According to PET-OMAD-S (machine-learned potential), WMoMg2Se8 (P2, #3) has a V/N of 23 Å³ per atom. At the DFT-HSE06 level, Li8O2BrCl3 (Amm2, #38) shows a V/N of 14 Å³ per atom. According to DFT-r2SCAN, Cu3TiO4 (Cm, #8) has a V/N of 12 Å³ per atom. According to DFT (LDA), Bi2ZnK2Cs2 (R-3m, #166) has a V/N of 44 Å³ per atom.